Calculated properties

Cu₆TaNbTe₈ [P4̄m2, #115]
functional: r2SCAN and r2SCAN+rVV10
electronic permittivity: 9.15
ionic permittivity: 0.34
refractive index: 3.02
birefringence: 0.000
reflectance below the gap: 0.253
electronic polarisability: 71.8 Å³ per formula unit

Sr₆Nb₂O₁₁ [P1, #1]
functional: HSE06
electronic permittivity: 3.58
refractive index: 1.89
birefringence: 0.021
reflectance below the gap: 0.095
electronic polarisability: 32.3 Å³ per formula unit